{"formula": "Ca2AlTaO6(010) surface", "sg": "P2_1/c", "case": "film thickness 10.8 Å", "xc": "PBEsol", "surface energy [J/m2]": 1.5}
{"formula": "V2Al3(001) surface", "sg": "P4_132", "case": "film thickness 11.6 Å", "xc": "PBEsol", "surface energy [J/m2]": 1.8}
{"formula": "MoP", "sg": "P3m1", "case": "Cd substituting for Mo, 1 in 18", "xc": "r2SCAN", "lattice constant a [Å]": 3.262, "lattice constant c [Å]": 3.189, "mean distance from the doped site to its 6 nearest neighbours [Å]": 2.591, "change in volume per atom [%]": 1.888}
{"formula": "LaPtAlSi2", "sg": "I4mm", "case": "neutral La monovacancy, 45-atom supercell, referenced to the pure elements", "xc": "r2SCAN", "formation energy [eV]": 4.1}